Task: estimate the G0W0 from r2SCAN result for Rh$_{4}$Zn$_{3}$Sb in I4/mmm, no. 139.
Answer: lifetime of electrons at 2 eV by G0W0 7.5 fs, inelastic mean free path of electrons at 2 eV by G0W0 6.1 nm, inelastic mean free path of electrons at 5 eV by G0W0 1.8 nm, lifetime of holes at 2 eV by G0W0 6.4 fs and inelastic mean free path of holes at 2 eV by G0W0 1.7 nm

Task: estimate the G0W0 from r2SCAN result for δ-Pd$_{2}$Al$_{3}$.
Answer: lifetime of electrons at 2 eV by G0W0 13.8 fs, inelastic mean free path of electrons at 2 eV by G0W0 11.8 nm, inelastic mean free path of electrons at 5 eV by G0W0 3.46 nm, lifetime of holes at 2 eV by G0W0 10.2 fs and inelastic mean free path of holes at 2 eV by G0W0 6.2 nm